## niobium arsenide (001) (I41md) deposited on uranium trioxide (110) (Pm-3m)
r2SCAN+rVV10 results
interface dipole potential step ΔV: -0.91 eV